Computed values

1. Cd4SSeTe2 (R3m): Stillinger-Weber (force field) cell volume per atom 29.9 Å^3/atom
2. C2GeSi4Sn5 (Cm), (001) biaxial strain, ε = +2%: GGA-PBEsol cell volume per atom 22.2 Å^3/atom
3. In3Te4 (R-3m), +0.75% uniaxial strain along [1-100]: HSE06+D3(BJ) cell volume per atom 29.1 Å^3/atom
4. GeNi3Pd3Si2 (P-6): r2SCAN meta-GGA cell volume per atom 12.8 Å^3/atom
5. CuPt-ordered AlAs2Ga (R3m), P = 0.5 GPa: GFN1-xTB (tight binding) cell volume per atom 22.6 Å^3/atom
6. AlCa2Ga (Cmcm): PET-OMAD-S (machine-learned potential) cell volume per atom 24.0 Å^3/atom
7. Hg2SeTe (R3m), (11-20) biaxial strain, ε = +4.5%: r2SCAN meta-GGA cell volume per atom 34.1 Å^3/atom
8. Cu3Mn (R-3m): HSE12s (remark: not the ground state) cell volume per atom 13.7 Å^3/atom
9. CuInTeS (Cc): BEEF-vdW cell volume per atom 26.8 Å^3/atom
10. AgP2Sr2Zn (P-6m2): r²SCAN-L cell volume per atom 23.2 Å^3/atom
11. KLi2PO3S (Cm): GGA-PBEsol cell volume per atom 14.0 Å^3/atom
12. Co4Nb2W3 (P-3m1): SevenNet-0 (machine-learned potential) cell volume per atom 14.2 Å^3/atom
13. Ba4BrI4P (C2/m): r2SCAN meta-GGA cell volume per atom 46.5 Å^3/atom
14. Cd3ZnSe3Te (Cm), at 1.5 GPa: r²SCAN0 cell volume per atom 27.7 Å^3/atom
15. Be2SSe (P-4m2), +1.6% [110] uniaxial strain: r2SCAN meta-GGA cell volume per atom 15.9 Å^3/atom
16. MgNa2Se4Si (I-42m): HSE06 hybrid DFT cell volume per atom 23.5 Å^3/atom